Relaxed structures from a DFT study of an O dangling bond (backed by one Si) near the interface of amorphous SiO2 on monolayer MoS2

They can include metastable forms and reference structures, such as a clean host or a free molecule. Learned potentials proposed many of the starting structures, and made any amorphous part.

A reaction's end (H10Mo16O86S32Si41), relaxed in HSE06+D3(BJ):
185
Lattice="12.6898 0 0 0 10.9897 0 0 0 22.2049" pbc="T T T"
S 0.78 0.12 1.539
S 3.95 0.123 1.534
S 7.123 0.12 1.533
S 10.3 0.113 1.531
S 2.366 2.873 1.535
S 5.543 2.868 1.535
S 8.717 2.863 1.534
S 11.887 2.868 1.531
S 0.784 5.62 1.538
S 3.954 5.611 1.54
S 7.127 5.605 1.541
S 10.307 5.613 1.539
S 5.541 8.36 1.537
S 8.72 8.366 1.536
S 11.879 8.356 1.545
S 2.376 8.361 1.571
Mo 10.301 1.947 3.07
Mo 0.784 1.952 3.071
Mo 3.955 1.955 3.068
Mo 7.13 1.951 3.072
Mo 2.369 4.7 3.078
Mo 5.54 4.695 3.076
Mo 8.721 4.692 3.072
Mo 11.888 4.702 3.07
Mo 0.776 7.444 3.083
Mo 3.961 7.436 3.079
Mo 7.138 7.443 3.065
Mo 10.296 7.443 3.077
Mo 2.368 10.204 3.081
Mo 5.538 10.199 3.071
Mo 8.709 10.189 3.068
Mo 11.885 10.191 3.075
S 0.777 0.125 4.616
S 3.954 0.136 4.606
S 7.125 0.12 4.609
S 10.287 0.109 4.594
S 2.369 2.865 4.611
S 5.542 2.864 4.611
S 8.719 2.861 4.611
S 11.889 2.875 4.591
S 0.778 5.61 4.618
S 3.957 5.608 4.618
S 7.134 5.611 4.607
S 10.299 5.609 4.609
S 2.371 8.365 4.613
S 5.554 8.355 4.592
S 8.709 8.359 4.608
S 11.879 8.362 4.618
H 4.862 8.915 6.718
O 11.143 1.428 7.098
O 4.571 9.61 7.313
H 1.253 7.639 7.394
H 10.742 0.634 7.457
H 11.984 6.895 7.606
O 10.97 4.014 7.69
H 10.172 8.322 7.703
O 9.635 9.129 7.734
O 0.623 2.777 7.927
O 11.075 6.701 7.85
Si 11.684 2.611 8.043
O 7.146 9.865 7.996
H 1.247 7.438 8.115
Si 5.606 10.118 8.435
O 5.265 0.679 8.721
Si 10.832 5.305 8.662
Si 8.369 9.096 8.732
O 3.079 2.162 8.881
O 7.97 7.587 9.15
Si 1.525 2.352 9.215
O 9.323 5.353 9.224
Si 4.538 1.855 9.53
O 5.481 3.152 9.469
O 6.616 5.408 9.511
O 11.372 2.257 9.613
O 0.892 0.931 9.746
O 11.981 5.151 9.786
Si 8.024 6.132 9.81
O 5.449 9.292 9.81
O 8.697 9.871 10.107
Si 5.527 4.525 10.308
O 4.054 5.167 10.282
Si 12.115 1.08 10.445
O 1.284 3.469 10.383
O 11.156 10.77 10.411
O 1.637 6.056 10.455
Si 0.565 4.877 10.729
O 3.644 7.668 10.746
Si 4.5 8.969 11.05
Si 9.658 10.725 11.042
O 9.085 1.258 11.142
O 4.379 1.565 11.113
Si 3.118 6.203 11.071
O 3.442 10.162 11.298
O 8.118 6.077 11.426
O 5.849 4.376 11.895
O 12.418 1.468 11.988
O 10.553 5.989 12.016
Si 3.72 0.522 12.145
O 9.146 3.675 12.211
O 0.168 5.003 12.309
O 5.46 8.794 12.345
O 6.977 2.171 12.446
Si 8.596 2.163 12.393
Si 9.143 5.297 12.387
O 0.73 10.077 12.523
O 9.684 10.102 12.541
O 2.337 1.15 12.677
O 3.092 5.957 12.679
O 12.509 7.62 12.769
Si 0.811 0.671 12.884
Si 11.874 6.145 12.925
Si 6.052 3.324 13.095
O 4.742 0.102 13.332
Si 0.677 8.78 13.478
Si 5.763 9.848 13.54
O 7.277 10.369 13.539
O 9.064 1.345 13.729
O 4.659 2.804 13.742
O 2.185 8.218 13.714
Si 8.833 10.717 13.788
O 8.868 5.61 13.935
Si 2.754 6.738 14.054
O 0.401 0.89 14.419
O 6.865 3.94 14.362
O 11.399 6.009 14.469
O 1.59 6.009 14.936
O 4.122 6.842 14.921
O 5.513 9.106 14.938
O 0.047 9.296 14.891
Si 9.898 6.061 15.088
O 9.339 10.095 15.17
Si 4.069 2.87 15.253
O 2.817 3.852 15.26
O 9.321 7.495 15.544
Si 0.265 10.754 15.571
O 3.589 1.424 15.77
Si 4.802 7.979 15.84
Si 6.765 3.701 15.961
Si 1.797 4.824 16.025
O 5.196 3.454 16.266
O 9.917 5.03 16.327
Si 9.227 8.926 16.272
O 7.598 2.378 16.417
O 1.637 10.737 16.411
O 11.763 0.235 16.508
O 0.506 3.944 16.496
O 3.655 8.703 16.717
O 7.37 4.933 16.826
O 5.916 7.414 16.889
Si 2.671 0.85 16.966
O 7.836 9.157 17.092
O 10.494 8.954 17.253
O 2.429 5.445 17.385
Si 8.848 4.927 17.535
O 9.604 1.135 17.583
O 1.876 2.043 17.701
Si 8.364 2.117 17.832
Si 11.156 0.846 17.862
Si 0.608 3.047 17.869
Si 6.655 8.42 17.945
O 3.613 0.077 18.019
Si 3.835 9.467 18.134
O 11.969 2.205 18.213
O 8.96 3.539 18.348
O 9.157 6.151 18.511
O 5.424 9.329 18.535
O 12.645 8.527 18.718
Si 11.131 9.106 18.727
H 6.783 0.82 18.78
O 7.354 1.567 18.963
Si 2.086 5.261 18.974
O 11.242 10.707 19.031
O 0.973 4.069 19.069
O 2.701 8.866 19.11
O 7.396 7.828 19.25
H 3.929 4.147 19.578
O 1.487 6.609 19.591
Si 1.288 8.208 19.598
Si 8.866 7.25 19.659
O 10.086 8.327 19.701
O 3.423 4.923 19.814
O 8.804 6.611 21.13
O 0.932 8.783 21.055
H 8.013 6.153 21.418
H 1.592 8.703 21.752
